First-principles data

r²SCAN gives Ti2VGe in P4/mmm a heat of formation of -0.39 eV/atom.
r2SCAN+rVV10 gives AgCsTe₃ in C2/c a heat of formation of -0.47 eV/atom.
r²SCAN gives Ir₃HfY₂ in P4/mmm a heat of formation of -0.93 eV/atom.
r²SCAN gives PtMoTi₂ in Fm-3m a heat of formation of -0.70 eV/atom.
r2SCAN+rVV10 predicts that Y₅La₃Se₈ in R-3m has a heat of formation of -2.12 eV/atom.
r²SCAN predicts that Sc2Hf6Zr in C2/m has a heat of formation of 0.03 eV/atom.
r²SCAN gives ZnMg₅ in P4/mmm a heat of formation of -0.01 eV/atom.
r2SCAN+rVV10 gives Na3Sr3BiSb2 in P-62m a heat of formation of -0.99 eV/atom.